DFT results

Compound	Symmetry	Case	Functional	Remark	E_f [eV]	measured
monoclinic Ga2S2Se	Cc	neutral Li at an interstitial site (Li_i), 30-atom supercell, referenced to the pure elements	PET-OMat-S (machine-learned potential)	-	-1.55	-
cubic CaF2	-	neutral vacant F site (Va_F), F-rich case, periodic cell with 24 atoms	PBEsol	doubtful: it includes the strain energy of another functional's geometry	6.57	-
monoclinic YLaO3	P2_1/m	neutral vacant O site (Va_O) (next to 3 La and 1 Y), 30-atom supercell, referenced to the pure elements	SevenNet-0 (machine-learned potential)	-	6.66	-
orthorhombic AlNaTe2	Amm2	neutral Al on the Te site (Al_Te) (4-fold site), 36-atom supercell, referenced to the pure elements	PET-OMat-S (machine-learned potential)	doubtful: it includes the strain energy of another functional's geometry	2.16	-
orthorhombic ordered Mg0.75Hg0.25O	Cmmm	neutral vacant O site (Va_O) (next to 2 Hg and 4 Mg), 32-atom supercell, referenced to the pure elements	PBE	-	2.13	-
hexagonal WNbTe4	P-6m2	neutral Nb self-interstitial (Nb_i), 24-atom supercell, referenced to the pure elements	rev-vdW-DF2	-	1.19	-
monoclinic ordered Zr0.5Ti0.5SnS4	C2/m	neutral Sn self-interstitial (Sn_i), 24-atom supercell, referenced to the pure elements	r2SCAN	-	-0.26	-
orthorhombic CaSrSi	Pnma	neutral Ca on the Sr site (Ca_Sr), 24-atom supercell, referenced to the pure elements	r2SCAN	-	0.08	-
cubic Ga3Ti	Pm-3m	neutral vacant Ti site (Va_Ti), Ga-rich case, periodic cell with 32 atoms	r2SCAN	doubtful	-0.66	-
rhombohedral ordered CoGe0.25Si0.75	R3	neutral vacant Ge site (Va_Ge), 32-atom supercell, referenced to the pure elements	LDA	doubtful: it includes the strain energy of another functional's geometry	2.40	-
hexagonal Ga2InN3	P6_3mc	neutral vacant N site (Va_N) (next to 1 Ga and 3 In), 36-atom supercell, referenced to the pure elements	revPBE+D3	doubtful: it includes the strain energy of another functional's geometry	1.43	-
rhombohedral Ga2InScO6	R3	neutral Ga on the Sc site (Ga_Sc), 40-atom supercell, referenced to the pure elements	PBEsol	-	4.04	-
hexagonal MoSiC2	P6_3mc	neutral H at an interstitial site (H_i), 32-atom supercell, referenced to the pure elements	SevenNet-0 (machine-learned potential)	-	0.41	-
orthorhombic Al3PAs2	C222	neutral Li at an interstitial site (Li_i), 24-atom supercell, referenced to the pure elements	LDA	doubtful: it includes the strain energy of another functional's geometry	0.07	-
rhombohedral NiCoSi4	R-3m	neutral Si on the Ni site (Si_Ni), 24-atom supercell, referenced to the pure elements	AM05	doubtful: it includes the strain energy of another functional's geometry	3.02	-
monoclinic ordered Cd0.4Zn0.6S0.8Se0.2	Cm	neutral Zn on the Cd site (Zn_Cd) (site 2 of 2), 30-atom supercell, referenced to the pure elements	PBE	-	-0.42	-
trigonal WHfCN	P3m1	neutral C on the N site (C_N), 36-atom supercell, referenced to the pure elements	r2SCAN	-	1.91	-
beta-Si3N4	-	neutral vacant Si site (Va_Si), Si-rich case, periodic cell with 42 atoms	MACE-MPA-0 (machine-learned potential)	-	11.42	-
trigonal Mo3TiS4Te4	P3m1	neutral vacant Te site (Va_Te) (site 1 of 4), 36-atom supercell, referenced to the pure elements	PBE+D3(BJ)	-	0.91	-
tetragonal RuTiSr2O6	I4/m	neutral vacant O site (Va_O) (site 2 of 2), 30-atom supercell, referenced to the pure elements	PBE	-	4.06	-
alpha-Zr	P63/mmc	neutral Zr vacancy, 36-atom cell, from the pure elements	PBE	doubtful: it includes the strain energy of another functional's geometry	1.66	Zr (β (bcc), Im-3m): vacancy formation energy = 1.75 eV
tetragonal AlCo2Nb	P4/mmm	neutral Al on the Nb site (Al_Nb), 32-atom supercell, referenced to the pure elements	LDA	doubtful: it includes the strain energy of another functional's geometry	-0.16	-
orthorhombic ordered Na0.5Li0.5AuGe	Imm2	neutral Li on the Na site (Li_Na), 24-atom supercell, referenced to the pure elements	PET-OMat-S (machine-learned potential)	-	-0.22	-
chalcopyrite MgGeP2	-	neutral vacant P site (Va_P), 32-atom supercell, referenced to the pure elements	PBEsol	doubtful: it includes the strain energy of another functional's geometry	2.13	-